Simulation summary

[r²SCAN+D3(BJ)] InSe [C2/m], under biaxial strain of +1.5% in the (100) plane (remark: doubtful: it relaxed to a cell whose proportions differ from the given one's by over 8%): wavenumber of the lowest-lying optical phonon at the Brillouin zone centre (negative if imaginary) = 63.19 cm⁻¹
[r2SCAN] FePdNi₂B₂ [Fmm2] (remark: not the ground state): density of electronic states g(E) within roughly 0.4 eV on either side of the Fermi level = 0.645 states/eV per atom, spin polarization near the Fermi level = -36.33 %, maximum atom-resolved spin moment = 2.754 Bohr magnetons
[r2SCAN] VPbO₂ [R3̄m], -1% axial strain in the [112̄0] direction (remark: doubtful: the cells may be in different spin or electronic states, so their differences needn't come from the stated change): density of electronic states g(E) within roughly 0.2 eV on either side of the Fermi level = 0.409 states/eV per atom, average Fermi velocity = 3.854 10⁵ m/s, spin polarization near the Fermi level = 81.64 %, ΔE vs. the undeformed cell = -15.23 meV per atom, longitudinal stress in uniaxial tension (+) or compression (−) = 1.447 GPa
[PBEsol+D3] InAlBP₃ [Cm]: conduction-band effective mass = 0.33 m_e
[HSE06] Li2HgSiSe2Te2 [Fmm2]: wavenumber of the lowest-lying optical phonon at the Brillouin zone centre (negative if imaginary) = 25.42 cm⁻¹
[r²SCAN+D3(BJ)] As2OSeS [P1], -1.6% biaxial strain in the (010) plane: lattice constant a = 4.293 Å, cell parameter along the b axis = 5.569 Å, lattice parameter c = 8.895 Å, theoretical density = 4.380 g/cm3, mean NN distance = 2.114 Å, shortest As nearest-neighbour distance = 1.790 Å
[r²SCAN+D3(BJ)] Hf₂SnS₂Se₄ [P3m1]: theoretical minimum vertical band gap = 1.666 eV
[HSEsol] IrNi₂GaB [P4/mmm]: wavenumber of the lowest-lying optical phonon at the Brillouin zone centre (negative if imaginary) = 78.36 cm⁻¹
[MS-B86bl] ZrNi₄Cu [F4̄3m]: theoretical band gap = 0.0 eV
[MACE-MPA-0 (machine-learned potential)] CsVTeSe2 [P-1]: E_f = -0.8 eV per atom
[HSE06] NbNiPd [I4mm]: theoretical band gap = 0.0 eV
[HSE06+D3(BJ)] Ga₄Se₅S [Cm]: theoretical band gap = 1.6 eV